Simulation summary

Formula, Symmetry, System, Theory, Remark, Result
AlBaSiH, P3m1, "Ge_Al defect, at a (0001) biaxial strain of +0.5% (ordered structure's axes), site fraction 1/9", DFT (PBE), doubtful, mean dopant–nearest-neighbour distance 1.701 Å
(010)-oriented AlGa4As4Sb surface, Cm, 6.1 Å thick film, r2SCAN meta-GGA, doubtful: it includes the strain energy of another functional's geometry, surface energy 0.74 J/m2